## monoclinic Mn$_3$Pd$_7$ (C2/m), AFM, alternating (010) planes
LDA results
remark: doubtful: it includes the strain energy of another functional's geometry
energy relative to the ferromagnetic start: -104.0 meV per Mn atom

## monoclinic MnO$_4$ (P2/m), AFM, alternating (010) planes
LDA results
remark: doubtful: it includes the strain energy of another functional's geometry
energy relative to the ferromagnetic start: -76.71 meV per Mn atom

## hexagonal C$_2$Mn$_3$Zn (P6$_3$/mmc), treated as non-magnetic
LDA results
remark: doubtful: it includes the strain energy of another functional's geometry
energy relative to the ferromagnetic start: 62.89 meV per Mn atom

## orthorhombic C$_2$CaMn$_2$ (Fddd), AFM, alternating (010) planes
optB88-vdW results
remark: doubtful: it includes the strain energy of another functional's geometry
energy relative to the ferromagnetic start: 40.23 meV per Mn atom

## tetragonal As$_4$La$_2$MnPt$_3$ (P$\bar{4}$m2), AFM, alternating (110) planes
HSE06 results
remark: doubtful: it includes the strain energy of another functional's geometry
energy relative to the ferromagnetic start: 36.97 meV per Mn atom

## Ba2MnZn2As2O2 (I4/mmm), spins alternating (110) planes
r2SCAN results
remark: doubtful: it includes the strain energy of another functional's geometry
energy relative to the ferromagnetic start: 8.17 meV per Mn atom

## tetragonal Ga$_5$Mn$_2$Sc (I4/mmm), AFM, alternating (110) planes
r2SCAN results
remark: doubtful: it includes the strain energy of another functional's geometry
energy relative to the ferromagnetic start: 110.7 meV per Mn atom

## Mn2HfTeO8 (Cmmm), spins alternating (001) planes
PBEsol results
remark: doubtful
energy relative to the ferromagnetic start: 100.7 meV per Mn atom